Computed values

HfTiO4 (P2/c) | r²SCAN | density 7.26 g/cc | E_compound − E_competing phases 19 meV atom⁻¹ | cohesive energy 7.28 eV per atom; vs observed: HfTiO4 (Pbcn): density = 7.21 g/cm³
CrLiGe₂O₆ (C2/c, No. 15) | r²SCAN | density 4.48 g/cc | E_compound − E_competing phases 43 meV atom⁻¹ | cohesive energy 5.03 eV per atom